Calculated properties

P$_{\mathrm{Pd}}^{0}$ (site 2 of 2) in CaPd$_{2}$P$_{2}$ (space group P2/m) (30-atom cell, from the pure elements) was studied in PET-OMat-S (machine-learned potential), where its energy of formation equals 2.22 eV.